| Crystal | Symmetry | Functional | E_f [eV atom⁻¹] |
|---|---|---|---|
| Al6BAs7 | R3m | DFT-r2SCAN | -0.45 |
| zinc tin sulfide ZnSnS | P3m1, trigonal | DFT-r2SCAN | -0.21 |